1. cubic BN (boron nitride) (No. 216), nitrogen-site oxygen complexed with a boron vacancy defect, charge 0, spin 1, about C3v symmetry, nucleus: N with 3 B at 1.51 to 1.52 Å, with the most spin, mean of 3 alike: HSE06 principal ¹⁴N hyperfine value (smallest in size) 11.3 MHz, principal ¹⁴N hyperfine value (middle in size) 11.7 MHz, principal ¹⁴N hyperfine value (largest in size) 54.8 MHz, core-polarization part of the isotropic ¹⁴N hyperfine coupling -14.3 MHz
2. GaN (gallium mononitride), nitrogen-site oxygen complexed with a nitrogen vacancy defect, charge +1, spin 1/2, about Cs symmetry, nucleus: N with 4 Ga at 1.94 to 1.97 Å, 1.96 Å from the atom with the most spin, mean of 2 alike: HSE06 principal ¹⁴N hyperfine value (smallest in size) 7.27 MHz, principal ¹⁴N hyperfine value (middle in size) 7.30 MHz, principal ¹⁴N hyperfine value (largest in size) 10.6 MHz, core-polarization part of the isotropic ¹⁴N hyperfine coupling -0.87 MHz
3. AlN (aluminium nitride), aluminum-site lithium complexed with nitrogen-site sulfur, charge 0, spin 1/2, about Cs symmetry, nucleus: N with 4 Al at 1.89 to 1.90 Å, 2.87 Å from the atom with the most spin, mean of 2 alike: HSE06 principal ¹⁴N hyperfine value (smallest in size) 1.21 MHz, principal ¹⁴N hyperfine value (middle in size) 1.26 MHz, principal ¹⁴N hyperfine value (largest in size) 9.66 MHz, core-polarization part of the isotropic ¹⁴N hyperfine coupling -2.62 MHz